Relaxed structures from a DFT study of an ordered monolayer of the aminosilane C14H16F17NSi (O-H* + R-SiMe2(NMe2) → O-SiMe2R* + HNMe2, R = 1H,1H,2H,2H-perfluorodecyl) on hydroxylated α-Al2O3(1-102), with 4.1 terminal OH and 4.1 bridging OH per nm²

They can include metastable forms, forms that only their symmetry keeps from distorting, and reference structures, such as a clean host or a free molecule. Many lattices were held, and may come from another functional. Learned potentials proposed many of the starting structures, and made any amorphous part.

A slab (24 Al, 12 C, 17 F, 17 H, 40 O and 1 Si atoms), relaxed in rev-vdW-DF2 with the first 26 atoms held:
111
Lattice="-1.7554 6.7633 0 -6.6137 -2.2544 0 0 0 48" pbc="T T F"
H -1.489 0.597 1
H -5.673 2.852 1
O -1.614 0.007 1.743
O -5.798 2.261 1.743
H -4.598 1.31 2.362
H -2.169 5.819 2.362
O -4.208 0.655 3.026
O -1.779 5.164 3.026
O -2.246 2.509 3.115
O -6.431 4.764 3.115
Al -2.318 0.653 3.254
Al -6.503 2.907 3.254
Al -5.601 -0.565 3.575
Al -3.171 3.944 3.575
O -0.546 0.896 4.113
O -6.412 1.123 4.067
O -4.731 3.15 4.113
O -3.983 5.632 4.067
Al -1.317 2.543 4.807
Al -5.502 4.798 4.807
Al -4.603 1.466 4.877
Al -2.174 5.975 4.877
O -4.794 -0.462 5.235
O -2.807 1.322 5.219
O -6.992 3.576 5.219
O -2.365 4.047 5.235
O -5.305 1.717 6.577
O -0.706 2.15 6.556
O -4.891 4.404 6.557
O -2.876 6.224 6.577
Al -5.507 -0.198 6.946
Al -2.21 0.923 6.917
Al -6.395 3.178 6.917
Al -3.079 4.312 6.946
O -2.953 2.599 7.644
O -7.137 4.854 7.648
O -3.701 0.089 7.662
O -1.271 4.6 7.663
Al -4.442 1.766 8.389
Al -1.147 2.888 8.362
Al -5.332 5.142 8.366
Al -2.012 6.274 8.393
O -1.348 0.972 8.73
O -5.53 3.227 8.734
O -5.949 0.54 8.753
O -3.521 5.05 8.758
O -4.285 -1.362 10.083
O -3.848 1.362 10.082
O -1.862 3.153 10.071
O -8.033 3.621 10.09
Al -2.051 1.221 10.422
Al -6.232 3.476 10.428
Al -5.333 0.149 10.498
Al -2.911 4.657 10.504
O -6.856 -0.691 11.244
O -1.925 -0.457 11.221
O -6.105 1.797 11.211
O -4.428 3.814 11.271
Al -1.054 3.256 11.754
Al -5.243 5.504 11.78
Al -4.344 2.039 12.105
Al -1.909 6.554 12.089
O -4.42 0.185 12.223
O -1.987 4.693 12.224
O -2.447 2.042 12.315
O -6.636 4.292 12.334
H -2.019 1.367 12.96
H -6.245 3.625 13.012
O -0.873 0.426 13.604
O -5.072 2.676 13.624
H -5.138 2.143 14.433
H -4.402 4.776 14.625
H -3.602 -0.462 14.685
Si -1.183 -0.06 15.151
H -1.382 4.776 15.195
C -4.542 5.731 15.166
H -1.829 2.299 15.469
H -7.184 4.005 15.779
C -1.512 5.684 15.809
C -1.319 1.566 16.119
H -6.902 -0.303 16.223
H -4.88 5.467 16.181
F -4.235 1.205 16.771
F -3.48 3.286 16.819
H -1.686 5.36 16.846
C -1.982 1.559 17.514
C -3.408 2.07 17.474
H -2.01 0.555 17.975
F -6.296 2.085 18.185
H -1.433 2.211 18.211
F -5.462 4.137 18.386
C -4.026 2.301 18.89
C -5.478 2.882 18.933
F -8.079 3.854 19.323
F -3.201 3.177 19.549
F -4.033 1.109 19.571
F -5.018 -1.481 20.425
C -6.112 2.989 20.374
C -7.296 4.021 20.434
F -6.58 1.758 20.738
F -1.153 1.158 20.759
F -5.164 3.377 21.273
F -2.421 5.059 21.529
C -1.599 6.136 21.698
C -0.725 0.649 21.955
F -2.913 -0.329 22.147
F -6.58 -0.668 22.587
C -1.997 0.393 22.826
F -7.434 3.668 22.798
F -2.547 1.583 23.154
F -1.665 -0.265 23.96
